Relaxed structures from a DFT study of these cases:
- P on Si's site with added H near the interface of HfO2 on Si(001)
- P on Si's site near the interface of HfO2 on Si(001)

They can include metastable forms and reference structures, such as a clean host or a free molecule. Learned potentials proposed many of the starting structures, and made any amorphous part.

A periodic cell (H5Hf39O90PSi103, charge -2), relaxed in r2SCAN:
238
Lattice="10.8885 0 0 0 10.8885 0 -0.3885 -0.5417 31.6355" pbc="T T T"
O 1.312 9.306 0.146
O 1.192 4.116 0.254
Si 7.628 8.352 0.367
Si 0.162 10.456 0.396
Si 5.347 10.684 0.413
Si 2.414 3.049 0.528
Si 10.876 5.16 0.65
Si 7.436 3.147 0.731
Si 5.826 4.947 0.718
Si 2.383 8.188 0.687
Si 1.243 1.284 1.671
Si 9.319 9.447 1.678
Si 6.527 1.298 1.831
Si 9.305 3.994 1.914
Si 3.974 4.073 1.925
Si 6.693 6.765 1.889
Si 3.922 9.472 1.873
Si 1.141 6.712 1.974
Si 10.723 2.567 3.137
Si 8.005 10.83 3.101
Si 2.546 -0.018 3.174
Si 5.274 8.088 3.222
Si 10.617 8.115 3.193
Si 5.21 2.613 3.275
Si 2.584 5.404 3.273
Si 8.048 5.435 3.288
Si 9.351 1.262 4.535
Si 1.187 3.976 4.532
Si 1.149 9.484 4.516
Si 6.661 9.475 4.525
Si 3.87 1.273 4.634
Si 6.626 4.015 4.564
Si 3.909 6.763 4.626
Si 9.378 6.764 4.655
Si 5.284 -0.087 5.917
Si 10.687 -0.08 5.916
Si 8.005 2.643 5.9
Si 5.261 5.362 5.938
Si 10.753 5.359 5.926
Si 2.512 8.124 5.914
Si 7.978 8.121 5.94
Si 2.517 2.65 5.954
Si 1.149 1.283 7.286
Si 6.636 1.287 7.283
Si 3.892 4.012 7.316
Si 9.369 4.005 7.269
Si 1.198 6.732 7.308
Si 6.628 6.73 7.274
Si 3.903 9.449 7.275
Si 9.343 9.459 7.312
Si 2.534 -0.073 8.599
Si 5.269 2.638 8.646
Si 10.707 2.652 8.648
Si 8.013 5.385 8.601
Si 5.238 8.044 8.617
Si 7.979 -0.072 8.659
Si 2.542 5.374 8.682
Si 10.703 8.084 8.655
Si 3.868 1.269 9.983
Si 9.351 1.299 10.01
Si 1.17 4.003 10.046
Si 6.658 4.038 9.962
Si 3.921 6.709 10.049
Si 9.349 6.708 10.021
Si 6.598 9.398 9.966
Si 1.207 9.456 9.986
Si 5.184 -0.161 11.275
Si -0.139 -0.052 11.322
Si 8.007 2.702 11.324
Si 7.942 8.045 11.334
Si 2.545 2.627 11.379
Si 5.311 5.338 11.37
Si 10.702 5.367 11.407
Si 2.54 8.089 11.357
Si 6.563 1.263 12.471
Si 9.353 9.444 12.575
Si 3.968 3.939 12.728
Si 1.25 6.698 12.734
Si 1.176 1.299 12.775
Si 9.328 4.025 12.81
Si 6.609 6.707 12.787
Si 3.863 9.437 12.774
Si 7.983 0.012 13.747
P 5.362 2.492 13.911
Si 10.685 8.098 13.923
Si 2.702 5.38 14.079
Si 5.208 8.05 14.129
Si 2.542 -0.031 14.152
Si -0.111 2.718 14.162
Si 7.92 5.34 14.201
Si 6.682 9.578 15.111
Si 9.181 1.341 15.242
H 4.808 4.271 15.346
Si 9.436 6.744 15.398
Si 1.095 9.426 15.387
Si 4.025 1.345 15.46
Si 1.361 4.106 15.514
Si 6.38 4.065 15.586
Si 3.929 6.691 15.652
Si 8.115 8.357 16.408
Si 10.303 -0.252 16.484
Si 1.983 7.63 16.603
Si 5.565 -0.008 16.68
Si 7.579 2.331 16.673
Si 0.346 5.884 16.664
Si 3.045 3.066 16.858
Si 5.246 5.305 17.221
O 9.18 9.515 17.177
O 6.627 1.108 17.312
O 6.995 7.719 17.37
O 4.108 4.075 17.744
H 8.271 2.968 17.831
O 4.982 9.943 17.924
O 10.604 0.477 17.952
H 2.17 8.068 18.01
O 2.431 2.325 18.212
O -0.016 5.454 18.193
O 5.737 5.895 18.692
Hf 6.004 8.073 19.067
Hf 9.255 10.288 19.25
Hf 1.02 1.458 19.371
O 7.755 9.044 19.427
O 1.695 10.362 19.498
O 3.917 7.97 19.59
O 10.599 2.898 19.743
Hf 3.695 10.069 19.651
O 8.102 0.949 19.86
O 4.348 1.136 19.921
Hf 10.129 4.921 19.928
O 8.594 6.23 19.858
O 5.995 3.091 20.041
Hf 3.957 3.244 20.098
O 10.16 8.812 20.255
O 2.508 4.63 20.448
Hf 6.851 5.048 20.463
O 8.521 3.836 20.616
O 5.509 9.808 20.596
O 10.513 0.442 20.734
Hf 6.264 0.986 20.745
O 6.554 7.249 20.831
O 2.095 2.038 21.005
O 4.835 5.138 21.076
Hf 3.35 6.68 21.116
Hf 8.447 7.931 21.178
Hf 9.239 2.072 21.329
Hf 0.875 9.643 21.434
O 0.369 5.325 21.515
O 1.529 7.704 21.564
O 2.955 10.147 21.596
O 7.653 9.937 21.893
O 7.349 2.001 22.165
O 4.04 2.951 22.192
Hf 1.697 3.85 22.233
O 4.408 7.741 22.329
O 9.158 6.383 22.419
O -0.199 2.87 22.527
O 6.922 4.977 22.507
O 5.278 0.542 22.622
Hf 3.239 0.938 22.687
Hf 5.742 9.143 22.712
O 10.172 8.769 22.798
O 3.038 5.49 22.918
Hf 0.182 6.805 22.978
Hf 5.017 4.572 23.197
O 1.062 -0.222 23.252
O 7.455 8.016 23.285
O 9.236 0.825 23.401
O 2.061 2.298 23.643
Hf 8.643 9.806 23.717
O 0.876 5.087 24.049
Hf 7.856 6.054 24.015
Hf 0.231 1.528 24.058
Hf 6.818 1.536 24.07
O 1.651 7.776 24.33
O 5.974 3.274 24.379
O 6.69 10.409 24.412
O 3.329 -0.196 24.453
O 5.743 6.034 24.506
O 5.001 8.632 24.736
O 9.958 6.702 24.835
Hf 2.631 6.04 24.935
O 3.676 4.287 25.076
O 8.568 4.455 25.216
Hf 1.683 9.633 25.231
O 0.274 2.905 25.521
O 5.162 1.374 25.601
O 8.865 9.65 25.708
O 0.753 0.453 25.775
O 8.008 1.55 25.768
Hf 10.542 4.849 25.758
O 7.675 7.065 25.859
Hf 4.805 10.313 25.866
Hf 5.698 7.297 26.085
Hf 4.412 3.038 26.383
O 1.438 5.705 26.544
O 3.684 6.875 26.476
Hf 9.437 7.808 26.566
O 0.363 8.768 26.701
O 3.073 9.541 26.756
Hf 7.833 3.313 26.852
O 5.975 4.208 26.891
O 6.243 9.229 27.046
Hf 8.028 -0.112 27.319
Hf 0.507 1.863 27.34
O 2.54 2.724 27.327
O 9.812 3.419 27.351
O 9.925 6.032 27.512
O 4.527 0.343 27.939
O 9.844 0.535 27.853
O 7.13 1.722 28.037
Hf 2.389 6.705 28.122
O 6.135 6.752 28.103
O 8.929 8.935 28.213
O 1.462 0.256 28.534
O 7.859 4.348 28.74
O 3.717 5.303 28.659
Hf -0.045 9.757 28.678
O 4.763 2.968 28.758
Hf 3.144 9.965 28.79
Hf 5.891 4.908 28.883
Hf 10.138 4.659 29.017
O 1.653 8.496 28.977
O 0.569 3.004 29.078
Hf 2.545 3.637 29.149
O 6.95 -0.437 29.195
O 1.246 5.396 29.178
O 4.354 8.419 29.189
Hf 6.347 8.49 29.18
Hf 5.662 1.184 29.286
O 7.473 7.338 30.466
O 10.239 10.251 30.509
O 4.424 -0.06 30.62
O 2.795 2.428 30.725
O 5.371 4.849 30.792
H 7.243 2.272 30.877
O 9.798 5.117 30.91
H 2.646 6.973 31.161
O 6.067 8.986 31.542

A periodic cell (H5Hf39O90PSi103, charge -2), relaxed in r2SCAN:
238
Lattice="10.8885 0 0 0 10.8885 0 -0.3885 -0.5417 31.6355" pbc="T T T"
O 1.347 9.335 0.146
O 1.219 4.143 0.251
Si 7.648 8.367 0.374
Si 0.179 10.467 0.401
Si 5.369 10.697 0.423
Si 2.426 3.06 0.54
Si 7.46 3.164 0.73
Si 5.847 4.96 0.72
Si 0.002 5.175 0.651
Si 2.407 8.207 0.692
Si 1.255 1.301 1.679
Si 9.341 9.461 1.689
Si 6.553 1.319 1.835
Si 9.326 4.009 1.921
Si 3.997 4.088 1.927
Si 6.714 6.781 1.894
Si 3.946 9.486 1.882
Si 1.158 6.732 1.974
Si 8.031 -0.034 3.109
Si 10.744 2.587 3.15
Si 2.571 0.003 3.179
Si 5.3 8.108 3.232
Si 10.643 8.136 3.203
Si 5.241 2.637 3.28
Si 2.609 5.426 3.274
Si 8.073 5.456 3.293
Si 1.216 3.999 4.539
Si 1.178 9.507 4.528
Si 6.686 9.504 4.535
Si 3.896 1.298 4.635
Si 9.371 1.285 4.551
Si 6.654 4.043 4.577
Si 3.933 6.783 4.635
Si 9.402 6.786 4.664
Si 5.31 -0.058 5.933
Si 10.717 -0.052 5.93
Si 8.032 2.672 5.921
Si 10.783 5.384 5.938
Si 2.542 8.148 5.929
Si 8.008 8.154 5.949
Si 2.554 2.677 5.961
Si 5.294 5.392 5.958
Si 1.19 1.31 7.294
Si 6.663 1.314 7.304
Si 3.929 4.034 7.332
Si 9.4 4.037 7.287
Si 1.229 6.754 7.324
Si 6.66 6.773 7.292
Si 3.93 9.477 7.292
Si 9.371 9.49 7.324
Si 2.562 -0.047 8.622
Si 8.047 5.426 8.617
Si 5.277 8.099 8.65
Si 8.013 -0.043 8.682
Si 5.299 2.669 8.682
Si 10.75 2.683 8.659
Si 2.585 5.401 8.702
Si 10.732 8.115 8.671
Si 3.894 1.284 10.013
Si 9.399 1.327 10.018
Si 6.702 4.085 9.977
Si 9.383 6.747 10.047
Si 1.227 9.485 10.01
Si 6.631 9.454 10.019
Si 1.212 4.035 10.068
Si 3.951 6.753 10.071
Si 5.237 -0.104 11.337
Si 8.086 2.748 11.311
Si -0.124 -0.033 11.353
Si 2.575 2.643 11.412
Si -0.132 5.412 11.424
Si 5.347 5.381 11.393
Si 2.569 8.129 11.381
Si 7.983 8.091 11.374
H 5.356 2.605 11.79
Si 6.429 1.575 12.468
Si 9.323 9.538 12.635
Si 4.032 3.953 12.737
Si 1.193 1.319 12.8
Si 9.39 4.055 12.795
Si 1.285 6.74 12.768
Si 6.64 6.741 12.812
Si 3.893 9.477 12.785
Si 7.889 0.161 13.699
Si 10.697 8.152 13.92
Si 2.716 5.363 14.079
Si 5.233 8.095 14.147
Si 2.561 -0.021 14.174
Si -0.121 2.728 14.18
Si 8 5.366 14.187
P 5.257 2.709 14.267
Si 6.689 9.66 15.105
Si 9.193 1.319 15.255
Si 9.468 6.786 15.393
Si 1.11 9.442 15.409
Si 1.324 4.127 15.512
Si 3.942 1.325 15.619
Si 6.578 4.036 15.635
Si 3.922 6.72 15.629
Si 8.111 8.384 16.362
Si 10.307 -0.262 16.497
Si 1.98 7.638 16.617
Si 5.573 -0.003 16.727
Si 0.337 5.9 16.681
Si 7.682 2.287 16.762
Si 2.911 3.023 16.893
Si 5.131 5.23 17.102
O 9.18 9.503 17.181
O 6.993 7.691 17.295
O 6.631 1.123 17.355
O 4.042 4.042 17.651
H 8.383 2.874 17.934
O 10.589 0.449 17.981
H 2.19 8.072 18.02
O 5.014 9.9 17.952
O -0.02 5.435 18.203
O 2.363 2.376 18.311
O 5.761 5.791 18.522
Hf 5.984 8.023 18.979
Hf 9.228 10.244 19.257
Hf 0.981 1.407 19.414
O 7.713 9.005 19.395
O 1.672 10.314 19.526
O 3.914 7.91 19.567
Hf 3.679 10.015 19.669
O 10.571 2.856 19.77
O 8.58 6.179 19.84
O 8.081 0.908 19.863
O 4.31 1.087 19.915
Hf 10.116 4.881 19.93
O 5.955 3.035 20.016
Hf 3.911 3.195 20.117
O 10.11 8.769 20.283
Hf 6.82 4.991 20.405
O 2.466 4.588 20.461
O 8.491 3.797 20.609
O 5.481 9.769 20.613
Hf 6.236 0.943 20.738
O 6.513 7.162 20.723
O 10.482 0.397 20.757
O 2.065 1.987 21.044
O 4.805 5.092 21.016
Hf 3.339 6.644 21.11
Hf 8.376 7.873 21.148
Hf 9.209 2.036 21.339
Hf 0.854 9.606 21.45
O 0.335 5.295 21.526
O 1.514 7.668 21.561
O 2.947 10.095 21.614
O 7.618 9.911 21.883
O 7.317 1.969 22.155
O 4.018 2.921 22.193
Hf 1.665 3.824 22.251
O 4.416 7.692 22.315
O 9.135 6.376 22.411
O -0.231 2.842 22.541
O 6.892 4.976 22.463
O 5.248 0.52 22.624
Hf 3.202 0.906 22.699
Hf 5.696 9.142 22.722
O 10.181 8.757 22.838
O 3.033 5.457 22.915
Hf 0.16 6.784 22.979
O 1.064 -0.23 23.248
Hf 5.01 4.546 23.18
O 7.405 7.98 23.238
O 9.209 0.79 23.398
O 2.038 2.277 23.661
Hf 8.618 9.771 23.701
O 0.864 5.062 24.047
Hf 7.829 6.027 23.997
Hf 0.207 1.5 24.066
Hf 6.797 1.51 24.064
O 1.645 7.75 24.33
O 5.984 3.261 24.35
O 6.661 10.379 24.414
O 3.312 -0.222 24.465
O 5.722 6.005 24.5
O 4.967 8.607 24.742
O 9.94 6.675 24.829
Hf 2.621 6.008 24.931
O 3.664 4.254 25.079
O 8.547 4.436 25.203
Hf 1.669 9.604 25.238
O 0.252 2.879 25.525
O 5.14 1.365 25.592
O 8.849 9.631 25.696
O 0.734 0.424 25.779
O 7.99 1.53 25.759
Hf 10.52 4.825 25.755
O 7.655 7.057 25.83
Hf 4.793 10.298 25.872
Hf 5.679 7.275 26.081
Hf 4.381 3.012 26.402
O 1.418 5.678 26.536
O 3.667 6.845 26.478
Hf 9.417 7.79 26.556
O 0.349 8.736 26.703
Hf 7.807 3.297 26.842
O 3.061 9.515 26.764
O 5.949 4.191 26.883
O 6.232 9.214 27.039
Hf 8.012 -0.125 27.307
Hf 0.485 1.841 27.345
O 2.512 2.707 27.34
O 9.785 3.398 27.347
O 9.9 6.011 27.503
O 4.508 0.335 27.936
O 9.827 0.511 27.853
O 7.112 1.71 28.025
Hf 2.353 6.679 28.112
O 6.123 6.741 28.102
O 8.908 8.913 28.206
O 1.444 0.234 28.536
O 7.837 4.338 28.733
O 3.688 5.29 28.671
Hf -0.061 9.735 28.681
O 4.744 2.957 28.758
Hf 3.134 9.945 28.793
Hf 5.866 4.896 28.878
Hf 10.101 4.64 29.016
O 1.646 8.473 28.974
O 0.536 2.985 29.084
O 6.942 -0.441 29.183
Hf 2.511 3.625 29.161
O 1.213 5.378 29.17
O 4.371 8.434 29.213
Hf 6.361 8.482 29.181
Hf 5.647 1.174 29.284
O 7.495 7.349 30.473
O 10.236 10.236 30.512
O 4.438 -0.046 30.633
O 2.792 2.42 30.729
O 5.382 4.858 30.792
H 7.263 2.284 30.876
O 9.796 5.112 30.911
H 2.665 6.99 31.164
O 6.09 9.001 31.547

A periodic cell (H5Hf39O90PSi103, charge +2), relaxed in r2SCAN:
238
Lattice="10.8885 0 0 0 10.8885 0 -0.3885 -0.5417 31.6355" pbc="T T T"
O 1.309 9.336 0.152
O 1.193 4.143 0.257
Si 7.623 8.363 0.366
Si 0.148 10.473 0.404
Si 5.341 10.689 0.419
Si 2.405 3.066 0.527
Si 10.871 5.181 0.65
Si 7.43 3.167 0.716
Si 5.814 4.962 0.716
Si 2.374 8.206 0.675
Si 1.232 1.305 1.664
Si 9.309 9.462 1.679
Si 6.521 1.322 1.821
Si 9.295 4.01 1.902
Si 3.965 4.093 1.923
Si 6.686 6.78 1.884
Si 3.912 9.482 1.869
Si 1.134 6.735 1.968
Si 7.997 -0.035 3.091
Si 10.716 2.589 3.126
Si 2.54 0.003 3.162
Si 5.271 8.108 3.214
Si 10.613 8.139 3.189
Si 5.207 2.64 3.272
Si 2.578 5.428 3.266
Si 8.044 5.454 3.276
Si 9.343 1.288 4.519
Si 1.178 3.999 4.515
Si 1.144 9.51 4.504
Si 6.653 9.501 4.511
Si 3.862 1.297 4.616
Si 6.621 4.048 4.558
Si 3.904 6.79 4.612
Si 9.371 6.786 4.641
Si 5.278 -0.062 5.905
Si 10.684 -0.051 5.905
Si 2.509 2.677 5.938
Si 7.998 2.672 5.888
Si 5.261 5.401 5.938
Si 10.747 5.381 5.912
Si 2.507 8.153 5.903
Si 7.973 8.153 5.927
Si 1.143 1.314 7.277
Si 6.63 1.314 7.264
Si 3.889 4.037 7.29
Si 9.361 4.033 7.254
Si 1.191 6.757 7.287
Si 6.622 6.784 7.277
Si 3.896 9.479 7.262
Si 9.339 9.487 7.295
Si 2.53 -0.045 8.598
Si 5.263 2.669 8.631
Si 10.697 2.684 8.645
Si 8.006 5.415 8.591
Si 5.24 8.117 8.64
Si 10.698 8.112 8.64
Si 7.975 -0.041 8.65
Si 2.546 5.401 8.663
Si 6.645 4.068 9.943
Si 3.871 1.303 9.974
Si 9.337 1.327 10.004
Si 1.176 4.035 10.023
Si 3.914 6.749 10.028
Si 9.344 6.741 10.002
Si 1.195 9.48 9.971
Si 6.593 9.485 10.006
Si 10.737 -0.031 11.319
Si 7.997 2.752 11.327
Si 2.544 8.127 11.349
Si 7.934 8.077 11.336
Si 5.19 -0.053 11.361
Si 2.534 2.64 11.374
Si 5.31 5.376 11.361
Si 10.713 5.399 11.385
Si 6.562 1.409 12.597
Si 9.337 9.474 12.573
Si 3.924 4.012 12.702
Si 1.233 6.747 12.714
Si 1.173 1.302 12.767
Si 9.357 4.046 12.767
Si 6.609 6.728 12.781
Si 3.867 9.455 12.77
Si 7.96 0.024 13.803
Si 10.677 8.129 13.957
Si -0.135 2.714 14.138
P 5.25 2.673 14.09
Si 2.639 5.384 14.101
Si 5.203 8.064 14.133
Si 2.529 -0.05 14.151
Si 7.984 5.365 14.155
Si 6.672 9.563 15.151
Si 9.25 1.291 15.265
Si 9.45 6.735 15.414
Si 1.118 9.41 15.432
Si 3.955 1.303 15.515
Si 6.541 4.021 15.533
Si 1.28 4.073 15.505
Si 3.898 6.716 15.635
Si 8.105 8.314 16.434
Si 10.322 10.585 16.557
Si 5.546 -0.032 16.728
Si 7.649 2.278 16.659
Si 0.319 5.841 16.725
Si 1.96 7.602 16.667
Si 2.873 2.945 16.861
Si 5.083 5.187 17.093
O 9.194 9.444 17.198
O 6.632 1.11 17.277
O 6.963 7.635 17.329
O 3.987 3.991 17.545
H 8.297 2.889 17.866
O 10.555 0.412 18.023
O 4.965 9.922 17.954
H 2.152 8.025 18.072
O 2.314 2.219 18.207
O -0.025 5.376 18.232
O 5.715 5.719 18.501
Hf 5.951 7.979 19.03
H 7.961 1.721 19.092
Hf 9.266 10.144 19.3
O 7.694 9.002 19.383
Hf 0.986 1.389 19.469
O 3.896 7.878 19.568
O 1.643 10.284 19.564
O 8.055 1.003 19.744
Hf 3.653 9.983 19.719
O 10.561 2.816 19.805
O 8.579 6.124 19.853
O 4.329 1.039 19.988
O 5.994 2.981 20.032
Hf 10.12 4.84 19.989
Hf 3.966 3.161 20.258
O 10.129 8.688 20.27
O 2.492 4.549 20.483
Hf 6.836 4.924 20.462
O 5.473 9.687 20.631
O 8.509 3.74 20.674
O 6.517 7.101 20.709
O 10.416 0.357 20.777
Hf 6.2 0.815 20.87
O 2.069 1.965 21.072
O 4.825 5.04 21.056
Hf 3.325 6.598 21.136
Hf 8.372 7.826 21.159
Hf 9.257 2.013 21.488
O 0.358 5.284 21.548
Hf 0.864 9.574 21.502
O 1.53 7.647 21.577
O 2.952 10.046 21.647
O 7.675 10.018 21.79
O 7.323 1.904 22.203
O 4.044 2.88 22.264
Hf 1.678 3.831 22.311
O 4.429 7.639 22.329
O 9.144 6.367 22.414
O 6.914 4.949 22.499
O -0.223 2.866 22.599
O 5.215 0.453 22.661
Hf 3.164 0.859 22.769
O 10.194 8.757 22.827
Hf 5.665 9.096 22.791
O 3.035 5.441 22.933
Hf 0.17 6.778 23.011
O 1.092 -0.2 23.247
Hf 5.026 4.556 23.248
O 7.418 8.014 23.163
O 9.267 0.802 23.413
O 2.043 2.284 23.697
Hf 8.626 9.792 23.694
Hf 7.858 6.025 24.031
Hf 0.23 1.503 24.149
Hf 6.8 1.512 24.147
O 0.873 5.06 24.068
O 1.644 7.756 24.338
O 5.978 3.264 24.406
O 6.712 10.369 24.39
O 3.301 -0.224 24.515
O 5.756 6.027 24.509
O 9.946 6.68 24.834
O 4.97 8.628 24.752
Hf 2.623 6.02 24.971
O 3.686 4.279 25.104
O 8.554 4.451 25.224
Hf 1.662 9.584 25.305
O 5.163 1.347 25.625
O 0.283 2.896 25.574
O 8.9 9.66 25.677
O 0.746 0.422 25.817
O 8.025 1.548 25.772
Hf 10.533 4.837 25.792
O 7.667 7.12 25.796
Hf 4.764 10.299 25.939
Hf 5.694 7.287 26.108
Hf 4.407 3.025 26.426
O 3.678 6.876 26.482
O 1.426 5.708 26.562
Hf 9.428 7.81 26.57
O 0.366 8.728 26.738
O 3.048 9.517 26.812
Hf 7.825 3.318 26.89
O 5.968 4.217 26.9
O 6.231 9.222 27.041
Hf 8.033 -0.114 27.321
Hf 0.505 1.859 27.4
O 2.536 2.724 27.358
O 9.802 3.426 27.376
O 9.895 6.031 27.511
O 9.833 0.533 27.875
O 4.498 0.338 27.963
O 7.109 1.713 28.023
Hf 2.386 6.724 28.146
O 6.154 6.755 28.096
O 8.909 8.938 28.201
O 1.443 0.253 28.572
O 3.712 5.315 28.663
Hf -0.061 9.752 28.713
O 4.764 2.972 28.762
O 7.843 4.344 28.76
Hf 5.88 4.917 28.896
Hf 3.128 9.967 28.866
Hf 10.132 4.676 29.037
O 1.639 8.505 29.022
O 0.562 3.02 29.106
O 6.936 -0.435 29.19
Hf 2.54 3.657 29.169
O 1.236 5.416 29.188
O 4.344 8.405 29.189
Hf 6.341 8.492 29.188
Hf 5.655 1.185 29.296
O 7.467 7.343 30.469
O 10.199 10.258 30.524
O 4.402 -0.068 30.625
O 2.799 2.436 30.735
O 5.341 4.869 30.798
H 7.242 2.287 30.866
O 9.783 5.147 30.922
H 2.639 6.989 31.153
O 6.064 8.998 31.548

A periodic cell (H5Hf39O90PSi103, charge +2), relaxed in r2SCAN:
238
Lattice="10.8885 0 0 0 10.8885 0 -0.3885 -0.5417 31.6355" pbc="T T T"
O 1.325 9.334 0.15
O 1.202 4.131 0.253
Si 7.632 8.354 0.371
Si 0.161 10.469 0.403
Si 5.343 10.672 0.424
Si 2.421 3.062 0.524
Si -0.005 5.173 0.647
Si 7.441 3.16 0.718
Si 5.827 4.956 0.71
Si 2.384 8.201 0.684
Si 1.244 1.303 1.667
Si 9.319 9.461 1.68
Si 6.526 1.316 1.821
Si 9.305 4.008 1.904
Si 3.976 4.093 1.922
Si 6.693 6.774 1.887
Si 3.918 9.476 1.883
Si 1.14 6.73 1.971
Si 8.006 -0.035 3.096
Si 10.728 2.59 3.131
Si 2.548 0.003 3.172
Si 5.282 8.105 3.223
Si 10.621 8.137 3.195
Si 5.216 2.639 3.274
Si 2.589 5.427 3.271
Si 8.054 5.451 3.282
Si 9.352 1.291 4.525
Si 1.188 4.001 4.523
Si 1.152 9.509 4.514
Si 6.662 9.502 4.519
Si 3.871 1.3 4.625
Si 6.63 4.047 4.565
Si 3.912 6.79 4.621
Si 9.378 6.787 4.649
Si 5.288 -0.058 5.916
Si 10.692 -0.048 5.915
Si 2.519 2.681 5.949
Si 8.009 2.676 5.899
Si 5.272 5.404 5.947
Si 10.758 5.385 5.924
Si 2.517 8.156 5.915
Si 7.983 8.157 5.938
Si 1.151 1.32 7.287
Si 6.639 1.32 7.278
Si 3.899 4.043 7.302
Si 9.37 4.038 7.269
Si 1.201 6.763 7.302
Si 6.63 6.79 7.289
Si 3.906 9.485 7.275
Si 9.347 9.494 7.308
Si 2.54 -0.036 8.612
Si 5.274 2.678 8.646
Si 8.015 5.425 8.606
Si 7.985 -0.033 8.667
Si 10.708 2.689 8.663
Si 2.559 5.407 8.678
Si 5.251 8.125 8.656
Si 10.707 8.122 8.653
Si 3.879 1.315 9.99
Si 9.346 1.334 10.027
Si 1.188 4.043 10.039
Si 6.654 4.08 9.96
Si 3.925 6.757 10.047
Si 9.353 6.753 10.018
Si 1.203 9.493 9.985
Si 6.604 9.494 10.025
Si 10.748 -0.024 11.346
Si 8.008 2.77 11.346
Si 5.199 -0.039 11.376
Si 2.545 2.653 11.397
Si 5.324 5.39 11.387
Si 10.725 5.412 11.398
Si 2.549 8.138 11.361
Si 7.947 8.09 11.36
Si 6.569 1.428 12.611
Si 9.351 9.48 12.608
Si 3.933 4.028 12.729
Si 1.238 6.762 12.733
Si 1.179 1.319 12.793
Si 9.373 4.065 12.787
Si 6.628 6.74 12.812
Si 3.873 9.466 12.779
Si 7.976 0.055 13.815
Si 10.685 8.124 14.004
P 5.269 2.696 14.113
Si 2.643 5.41 14.123
Si 5.211 8.084 14.145
Si 2.534 -0.047 14.165
Si -0.129 2.735 14.168
Si 8.013 5.38 14.193
Si 6.683 9.589 15.147
Si 9.241 1.328 15.294
Si 3.966 1.31 15.512
Si 1.282 4.108 15.537
Si 9.47 6.737 15.497
Si 1.122 9.422 15.463
Si 6.587 4.024 15.563
Si 3.911 6.739 15.653
Si 8.102 8.345 16.447
Si 10.313 -0.278 16.56
Si 5.57 0.004 16.725
Si 1.981 7.624 16.705
Si 7.68 2.304 16.761
Si 2.901 2.967 16.84
Si 0.351 5.854 16.837
Si 5.126 5.211 17.086
O 9.163 9.499 17.202
O 6.632 1.133 17.319
O 6.928 7.673 17.313
O 4.063 3.973 17.494
H 8.335 2.929 17.937
O 4.973 9.954 17.941
O 10.545 0.464 18.015
H 2.192 8.065 18.1
O 2.326 2.325 18.227
O 0.115 5.395 18.386
O 5.724 5.735 18.518
Hf 5.972 8.034 19.036
Hf 9.206 10.26 19.305
Hf 0.949 1.458 19.433
H 1.881 4.933 19.359
O 7.719 8.984 19.387
O 1.672 10.372 19.518
O 3.921 7.968 19.573
Hf 3.669 10.066 19.676
O 10.497 2.876 19.776
O 8.528 6.15 19.764
O 8.066 0.928 19.889
O 4.294 1.128 19.94
O 2.682 4.894 19.904
O 5.94 3.024 20.049
Hf 10.055 4.893 20.104
Hf 3.931 3.208 20.174
O 10.126 8.765 20.257
Hf 6.802 4.984 20.434
O 5.495 9.794 20.607
O 8.458 3.793 20.717
O 6.508 7.145 20.74
O 10.486 0.407 20.778
Hf 6.231 0.946 20.772
O 2.032 2.215 20.975
O 4.779 5.07 21.072
Hf 3.371 6.722 21.137
Hf 8.417 7.847 21.142
Hf 9.206 2.017 21.403
O 0.577 5.196 21.495
O 1.537 7.672 21.531
Hf 0.839 9.6 21.457
O 2.921 10.12 21.61
O 7.683 9.847 21.849
O 7.309 1.937 22.201
O 3.909 2.97 22.237
O 9.254 6.249 22.265
O 4.446 7.737 22.345
Hf 1.706 3.743 22.49
O 6.902 4.963 22.483
O 5.236 0.498 22.642
O -0.221 2.818 22.608
Hf 5.775 9.14 22.741
Hf 3.209 0.822 22.795
O 10.206 8.679 22.792
O 3.008 5.473 22.884
Hf 0.239 6.733 22.96
Hf 5.019 4.568 23.222
O 7.498 7.913 23.202
O 1.053 -0.266 23.268
O 9.218 0.746 23.379
O 2.023 2.178 23.75
Hf 8.67 9.718 23.706
Hf 7.895 5.987 23.994
Hf 0.155 1.432 24.139
Hf 6.82 1.473 24.127
O 0.89 5.008 24.082
O 1.651 7.726 24.312
O 6.744 10.335 24.347
O 5.893 3.196 24.356
O 3.327 -0.267 24.493
O 5.781 5.982 24.511
O 9.953 6.634 24.776
O 5.038 8.603 24.751
O 3.659 4.257 25.048
Hf 2.643 6.022 24.974
O 8.565 4.4 25.216
Hf 1.663 9.557 25.287
O 0.257 2.849 25.549
O 5.197 1.289 25.64
O 8.903 9.619 25.691
O 0.746 0.385 25.811
O 8.038 1.514 25.768
Hf 10.536 4.799 25.784
O 7.705 7.046 25.8
Hf 4.78 10.245 25.942
Hf 5.737 7.255 26.092
Hf 4.434 3.001 26.359
O 3.711 6.855 26.471
O 1.445 5.702 26.55
Hf 9.45 7.769 26.565
O 0.384 8.691 26.709
O 3.054 9.493 26.797
Hf 7.853 3.276 26.903
O 5.99 4.168 26.873
O 6.263 9.19 27.045
Hf 8.047 -0.153 27.333
O 2.564 2.691 27.317
Hf 0.527 1.827 27.383
O 9.832 3.398 27.38
O 9.922 5.993 27.499
O 9.852 0.502 27.87
O 4.524 0.282 27.97
O 7.138 1.673 28.034
Hf 2.424 6.705 28.144
O 6.174 6.72 28.094
O 8.944 8.896 28.198
O 1.462 0.225 28.561
O 3.742 5.278 28.639
O 4.782 2.93 28.747
Hf -0.048 9.724 28.715
O 7.858 4.308 28.752
Hf 5.896 4.877 28.883
Hf 3.137 9.938 28.865
Hf 10.182 4.648 29.035
O 1.642 8.475 29.011
O 0.602 2.988 29.091
Hf 2.582 3.617 29.141
O 6.953 -0.479 29.198
O 1.273 5.386 29.175
O 4.33 8.348 29.168
Hf 6.333 8.454 29.191
Hf 5.672 1.148 29.294
O 7.476 7.333 30.474
O 10.217 10.248 30.519
O 4.404 -0.104 30.619
O 2.82 2.427 30.733
O 5.362 4.851 30.785
H 7.253 2.277 30.868
O 9.807 5.133 30.909
H 2.653 6.984 31.163
O 6.058 8.974 31.551
